DFT results

At the DFT (r2SCAN) level, orthorhombic MnCoSi shows an average imaginary part of the interband relative permittivity (800–2500 nm) of 24.
At the DFT (r2SCAN) level, Zr5Ge3O [P63/mcm] shows an average imaginary part of the interband relative permittivity (800–2500 nm) of 29.
According to DFT (r2SCAN), Sc3RuGa3Sn2 [P-62m] has an average imaginary part of the interband relative permittivity (800–2500 nm) of 23.
According to DFT (r2SCAN), Zr3Zn2Al3 [Cmcm] has an average imaginary part of the interband relative permittivity (800–2500 nm) of 36.
At the DFT (r2SCAN) level, tetragonal In1 Ni4 [No. 87] shows an average imaginary part of the interband relative permittivity (800–2500 nm) of 40.
At the DFT (r2SCAN) level, Zr5Ga2Sb [I4/mcm] shows an average imaginary part of the interband relative permittivity (800–2500 nm) of 33.
At the DFT (r2SCAN) level, TiPt [Pnma] shows an average imaginary part of the interband relative permittivity (800–2500 nm) of 29.
At the DFT (r2SCAN) level, TiTa2Rh5 [Pbam] shows an average imaginary part of the interband relative permittivity (800–2500 nm) of 38.
At the DFT (r2SCAN) level, monoclinic Cu1 Pd6 Sb1 [No. 12] shows an average imaginary part of the interband relative permittivity (800–2500 nm) of 45.
At the DFT (r2SCAN) level, tetragonal In1 Rh4 V1 Zn2 [No. 123] shows an average imaginary part of the interband relative permittivity (800–2500 nm) of 29.
At the DFT (r2SCAN) level, tetragonal Cu1 Rh1 Zn2 [No. 123] shows an average imaginary part of the interband relative permittivity (800–2500 nm) of 31.
According to DFT (r2SCAN), tetragonal Nd1 Zn11 [No. 141] has an average imaginary part of the interband relative permittivity (800–2500 nm) of 45.